Simulation summary

1. InGaZnO4 (amorphous, low density, 4.75 g/cm³), Zn atom (bonded to 4 O; 3.70 Å from the defect) at interstitial H (charge -1; as a hydroxyl; nearest metals Ga at 2.5 Å, Zn at 2.5 Å, Ga at 2.9 Å, Zn at 2.9 Å and Zn at 3.2 Å): r2SCAN (remark: not checked against measurements; a learned potential made the glass; metals trap two of the electrons, and in HSE06 such forms are almost never as stable as charge +1; includes a lasting rearrangement of the glass; without the cell's charged background, about 0.2 eV higher per unit of positive charge; with the core hole its sign may differ) Zn 1s BE shift (initial state only) vs. mean Zn BE of the defect-free film 0.07 eV, initial-state chemical shift of the Zn 1s XPS binding energy from the same atom's defect-free value -0.15 eV